Computed values

We ran r²SCAN+U on O4 Ta1 V1 (space group No. 109) and found that its r2SCAN+U BTE phonon MFP at 50% thermal conductivity accumulation at 300 K is 57.0 nm and its four-phonon contribution to the total scattering rate of heat-carrying phonons at 300 K (BTE, r2SCAN+U) is 5.8 %.
When CoCr2O4 spinel is calculated with r²SCAN+U, the r2SCAN+U BTE phonon MFP at 50% thermal conductivity accumulation at 300 K is 199.5 nm, the four-phonon contribution to the total scattering rate of heat-carrying phonons at 300 K (BTE, r2SCAN+U) is 3.3 % and the proportion of r2SCAN+U κ_lat remaining with grain-boundary scattering in 50 nm grains at 300 K is 28.4 %.
We ran r²SCAN+U on Mn1 O6 Pt3 (space group No. 65) and found that its r2SCAN+U BTE phonon MFP at 50% thermal conductivity accumulation at 300 K is 147.4 nm, its four-phonon contribution to the total scattering rate of heat-carrying phonons at 300 K (BTE, r2SCAN+U) is 7.8 % and its relative increase in r²SCAN+U κph at T = 300 K with isotope scattering switched off is 0.73 %.
When Cu2 O3 Ra1 (space group No. 65) is calculated with r²SCAN+U, the r2SCAN+U BTE phonon MFP at 50% thermal conductivity accumulation at 300 K is 22.0 nm and the four-phonon contribution to the total scattering rate of heat-carrying phonons at 300 K (BTE, r2SCAN+U) is 8.8 %.